With optB88-vdW on rev-vdW-DF2 geometries, we obtain for an ordered monolayer of the thiol C2H6S (R-SH → RS* + ½ H2, R = ethyl) on bare RuAl(110) (3.99 molecules per nm², 1 per cell) (remark: not checked against measurements; r2SCAN+rVV10's magnetism here may be an artefact; noisy by about 0.05 eV) a work function of the uncoated surface of 4.92 eV. Calculations on the gas-phase reaction Nb(CH3)3Cl2 + N2H4 → Nb(NH2NH)(CH3)3Cl + HCl with r²SCAN-D4//ωB97X-D3(BJ) (remark: the same calculation in ωB97M-V missed its lab check on transition metals' reaction enthalpies) yield a reaction enthalpy at 298 K of 10.0 kJ/mol. Calculations on an Al vacancy near the interface of pseudomorphic Al0.5Ga0.5N on GaN(0001) (1.6 Å into the Al0.5Ga0.5N from interface 1, the Ga face, (0001), of GaN against Al0.5Ga0.5N, at a site bonded to 4 N) with TASK (remark: one site in one model; shallow levels aren't counted; the defect moves or rebonds away from this site) yield a stable charge with the Fermi level at the VBM of GaN of 3 e and a stable charge with the Fermi level at the CBM of GaN of -3 e. Calculations on the reaction B-N-H* + SiH2Cl2 → B-N-SiH2Cl* + HCl (next cycle's ligand exchange; following N-H* + BCl3 → N-BCl2* + HCl and then N-BCl2* + NH3 → N-BCl(NH2)* + HCl and then N-BCl(NH2)* + NH3 → N-B(NH2)2* + HCl; the grafted B is bonded to one NH of the surface) on β-Si3N4(0001) with 6.0 NH2 and 6.0 NH per nm² (1.50 nm² cell) with r²SCAN+rVV10 yield a highest occupied level of the slab (before the step, relative to vacuum) of -4.30 eV, a lowest unoccupied level of the slab (before the step, relative to vacuum) of -0.56 eV, a highest occupied level of the slab (after the step, with any gaseous product gone, relative to vacuum) of -5.24 eV and a lowest unoccupied level of the slab (after the step, with any gaseous product gone, relative to vacuum) of -1.21 eV. Calculations on dissociative electron attachment to gas-phase RhCl(CO)3 producing RhCl(CO)2⁻ and CO with CCSD(T)//ωB97X-D3(BJ) (remark: not checked against measurements) yield a thermochemical threshold energy at 0 K of -0.97 eV. Calculations on the reaction SiH2Cl2(g) → SiH2Cl* + Cl* (dissociative adsorption; SiH2Cl goes to the Ge atom and Cl to the Sn atom) at neighbouring atoms of two dimers in one row (bare Ge and bare Sn) on otherwise H-covered Ge(001)-2×1 (2.56 nm² cell) with transition-state theory on r²SCAN+rVV10 (remark: this method missed its lab check on barriers) yield a log10 of the rate of crossing the barrier in s⁻¹ (from the gas at 1 Torr, per free site, 300 °C) of 0.7, a log10 of the rate of crossing the barrier in s⁻¹ (from the gas at 1 Torr, per free site, 400 °C) of 0.8, a log10 of the rate of crossing the barrier in s⁻¹ (from the gas at 1 Torr, per free site, 500 °C) of 0.9, a log10 of the rate constant of crossing the barrier in s⁻¹ (from the adsorbed state, 300 °C) of 7.7, a log10 of the rate constant of crossing the barrier in s⁻¹ (from the adsorbed state, 400 °C) of 8.4 and a log10 of the rate constant of crossing the barrier in s⁻¹ (from the adsorbed state, 500 °C) of 8.8. With r²SCAN, we obtain for Cu_Zn-Na_Zn in wurtzite ZnO (P6_3mc, no. 186) (charge 0, Cs symmetry, atom: the defect's Na, with 4 O as neighbours) an on-site force constant (stiffest axis, with all other atoms held) of 6.89 eV/Å², an on-site force constant (middle axis, with all other atoms held) of 6.60 eV/Å² and an on-site force constant (softest axis, with all other atoms held) of 5.97 eV/Å². With r²SCAN-D4//ωB97X-D3(BJ), we obtain for the gas-phase dissociation Cr(CO)4(CNMe) → Cr(CO)3(CNMe) + CO (CNMe: methyl isocyanide) (remark: not checked against measurements) a bond dissociation energy at 0 K of 1.87 eV.